Computed values

Crystal  Symmetry  Case  Theory  Remark  Defect formation energy [eV]
Mn6N  C2/m  neutral C interstitial, 28-atom cell, Mn-rich  SOGGA  doubtful: it includes the strain energy of another functional's geometry  -0.02
CsNa2As  #59  neutral Cs-site vacancy, 32-atom supercell, elemental reference states  MS0  doubtful: it includes the strain energy of another functional's geometry  1.61
Ti3Co  Cmcm  neutral O interstitial, 24-atom cell, Co-rich  HSE06  doubtful: it includes the strain energy of another functional's geometry  -3.67
ScZrPd6  #123  neutral antisite Zr on the Pd sublattice (next to 8 Pd and 4 Sc), 32-atom supercell, elemental reference states  PET-OMAD-S (machine-learned potential)  -  0.94
V5Se2S2  C2/m  neutral V vacancy (next to 2 S, 2 Se and 8 V), 27-atom cell, from the pure elements  PET-OMat-S (machine-learned potential)  -  1.41
RuCo4Ni2  I4mm  neutral Ru vacancy, 35-atom cell, from the pure elements  r²SCAN+rVV10  -  0.37
NaBa3SbO6  #167  neutral Na-site vacancy, 44-atom supercell, elemental reference states  MACE-MPA-0+D3(BJ) (machine-learned potential)  -  2.57
ZrCuAl2  #123  neutral antisite Zr on the Cu sublattice, 32-atom supercell, elemental reference states  r2SCAN  -  0.72
YZr3Al8  R3m  neutral Zr vacancy (next to 12 Al, 3 Y and 1 Zr), 36-atom cell, from the pure elements  HSE06  doubtful: it includes the strain energy of another functional's geometry  1.79
Ba2Ti2O5  #123  neutral Ti interstitial, 36-atom supercell, elemental reference states  optB88-vdW  doubtful: it includes the strain energy of another functional's geometry  4.30
Mg3Y3PtSi2  #189  neutral antisite Pt on the Mg sublattice, 27-atom supercell, elemental reference states  SevenNet-l3i5 (machine-learned potential)  -  -1.33
Y2Sc3AlN6  #6  neutral antisite Al on the Y sublattice (site 2 of 2), 24-atom supercell, elemental reference states  r2SCAN  -  1.67